At the HSE06 level, the (Ge_Si + Coᵢ) complex in Si (charge +1, spin 1, about C2v symmetry, nucleus: Si with 4 Si at 2.36 to 2.39 Å and 1 Co at 2.75 Å, 2.75 Å from the atom with the most spin, mean of 4 alike) (remark: the isotropic part lacks core polarization) shows an isotropic ²⁹Si hyperfine parameter A_iso of -7.78 MHz and an anisotropic HF interaction constant b for ²⁹Si (defined by A∥ = a + 2b) of -0.71 MHz.
According to HSE06 on r2SCAN+rVV10 geometries, an unsupported 6-cation-layer (001) slab cleaved from ferroelectric o-HfO₂ (Pca21) (polar c axis, 1 HCl adsorbed on each surface per 26 Å² cell, surfaces labeled by the as-cut polarization) (remark: not checked against measurements; the film left that phase as it relaxed, and what it became depends on the search; rough, as the bare film leaves this phase) has an average adsorption energy E_ads per HCl molecule, referenced to the clean slab (negative if favourable) of -1.815 eV.
At the a collision-limit estimate on r2SCAN-D4//PBE0-D3(BJ) level, the gas-phase reaction PH2(hmds) → PH2 + hmds (hmds: bis(trimethylsilyl)amido) (remark: not checked against measurements) shows a log10 k_∞ (s⁻¹), upper bound, 200 °C of -13.5, a log10 k_∞ (s⁻¹), upper bound, 300 °C of -7.8 and a log10 k_∞ (s⁻¹), upper bound, 400 °C of -3.7.
According to PBEsol ΔSCF on r2SCAN+rVV10 geometries, a surface Ru atom (bonded to 9 Ru, and to O of the adsorbate; 1.1 Å below the adsorbate-free surface's top heavy atom; one of 2 alike) beside adsorbed atomic O on Ru(0001)-(2×2) with 0.25 ML of O in hcp sites (surface concentration Γ = 0.99 nm⁻²) (remark: a bond of the surface opens) has a Ru 3d5/2 BE (vs. E_F, one-point calibration to experiment) of 280.07 eV and a XPS chemical shift of Ru 3d5/2 from the substrate component of 0.08 eV.
At the RPBE//rev-vdW-DF2 level, the reaction SiH2SiH2* → 2 SiH2* on Si-terminated MnP-type RhSi(011) (axes b < a < c) (remark: not checked against measurements) shows an energy of reaction with all species adsorbed separately of -0.20 eV.
At the LAK on r2SCAN geometries level, an O atom (bonded to 1 In and 2 Ga; 2.97 Å from the defect) at an O vacancy holding one H (charge +1; as H on metal; the missing O was bonded to 1 In, 1 Ga and 2 Zn; nearest metals Zn at 1.7 Å, Zn at 1.9 Å, Ga at 2.2 Å, In at 2.5 Å and Zn at 3.1 Å) in low-density amorphous structure of InGaZnO₄ at 4.75 grams per cubic centimetre (remark: such values missed their lab check; a learned potential made the glass) shows a ¹⁷O quadrupolar coupling constant C_Q of 5.92 MHz.
At the transition-state theory with Eckart tunneling on ωB97M-V//ωB97X-D3(BJ) level, the gas-phase protolysis WH2Cp2 + HCl → WHCp2Cl + H2 (remark: this method missed its lab check on rates) shows a log10 of the high-pressure-limit rate constant (cm³ molecule⁻¹ s⁻¹) at 100 °C of -29.1, a log10 of the high-pressure-limit rate constant (cm³ molecule⁻¹ s⁻¹) at 200 °C of -25.6, a log10 of the high-pressure-limit rate constant (cm³ molecule⁻¹ s⁻¹) at 300 °C of -23.3 and a log10 of the high-pressure-limit rate constant (cm³ molecule⁻¹ s⁻¹) at 400 °C of -21.6.
At the RPBE//rev-vdW-DF2 level, the reaction Al(Me-amd)* → Al* + Me-amd* on Al-terminated θ-CuAl2(001) precovered with 8.2 N per nm² (1.46 nm² cell, Me-amd: N,N'-dimethylacetamidinate) (remark: the saddle has no imaginary mode on a rigid slab; the surface itself rearranges; the search may have missed a lower arrangement of the layer; may include a further rebuilding of the surface; the barrier may be too low, as DFT didn't follow the whole path; DFT didn't follow the whole path; it binds differently on the clean surface) shows a change in transition-state energy from the clean surface, with both energies relative to the gas of 0.97 eV.
At the HSE06 level, the (Ge_Si + V_C) complex in 4H-SiC (4H polytype, charge -1, spin 1/2, on the hexagonal site of C and the hexagonal site of Si, about C1 symmetry, nucleus: Si with 3 C at 1.91 to 2.02 Å and 1 Si at 2.56 Å, 2.96 Å from the atom with the most spin) shows a Voronoi atomic spin population ρ of 0.074 electrons, a local s-channel spin population (PAW-sphere projection) of -0.001 electrons, a p-orbital spin population in the atom's PAW sphere of 0.001 electrons and a d contribution to the site's PAW-sphere spin magnetisation of 0.015 electrons.
According to HSE06-D3(BJ)//r2SCAN+rVV10, the etch reaction ZrF4(s) + 2 iPrOH(g) → ZrF2(OiPr)2(g) + 2 HF(g) of bulk ZrF4 (space group C2/c) (remark: only r2SCAN+rVV10 has a lab check's verdict) has an overall ΔE per removed atom of 2.93 eV.
At the r2SCAN on r2SCAN+rVV10 geometries level, a surface Al atom (bonded to 4 O and F, and to Cl of the adsorbate; 1.7 Å below the adsorbate-free surface's top heavy atom) beside intact adsorbed ZrCl4 on Al₂O₃ (amorphous, 7.2 surface F per nm²) (surface concentration Γ = 0.90 nm⁻²) (remark: one small patch, and a learned potential made the glass; the surface is metastable, as it has a lower form; a bond of the surface opens) shows an atoms-in-molecules (AIM) charge on Al in the ground state of 2.51 e and a Bader charge on Al in the core-hole state, including the charge of the hole of 2.89 e.
According to scalar-relativistic r2SCAN, an isolated pair of neutral V and Hg atoms (lowest electronic state found, classical scattering by the repulsive part of the potential, V striking Hg at rest, by laboratory energy) (remark: not checked against measurements) has a nuclear stopping cross-section S_n(E) at E = 125 eV of 187 eV Å², a nuclear stopping cross-section S_n(E) at E = 376 eV of 348 eV Å², a nuclear stopping cross-section S_n(E) at E = 1254 eV of 648 eV Å² and a nuclear stopping cross-section S_n(E) at E = 3762 eV of 1050 eV Å².
According to RPBE//rev-vdW-DF2, the reaction MoNF2* → MoNF* + F* on Mo/N-terminated β-Mo2N(001) has an activation barrier relative to the adsorbed reactant of 0.55 eV.
According to CCSD(T)//ωB97X-D3(BJ), the electron-induced dipolar dissociation of gaseous IrF₂Cl into Cl⁻ and IrF₂⁺ (remark: not checked against measurements) has a minimum energy thermochemically required for the reaction at 0 K of 9.50 eV.
According to r2SCAN molecular dynamics, the recoil ejection of Mo from the surface of clean Mo(211) (outermost Mo atom (8 Mo–Mo bonds to the surface) given a recoil energy of 7.444 eV along the outward normal, 0.97 nm² cell, 0 K, single trajectory) has a magnetic moment from the spin density inside the Mo's atomic spheres at a simulation time of 160.73 fs of 4.51 Bohr magnetons and a magnetic moment from the spin density inside the Mo's atomic spheres at a simulation time of 208.73 fs of 4.55 Bohr magnetons.
According to RPBE on rescaled r2SCAN geometries, a free-standing (100) nanofilm (thickness 0.45 nm) of RhAl (space group Pm-3m, No. 221) (3 atomic planes, top and bottom surfaces terminated by aluminum) (remark: not checked against measurements; the relaxation wasn't fully converged) has an E − E_bulk per atom (0 K, μ of excess atoms set to that of metallic Al) of 0.533 eV per atom and an E_excess/A_nominal at 0 K (surplus atoms vs. metallic Al) of 1.41 J/m^2.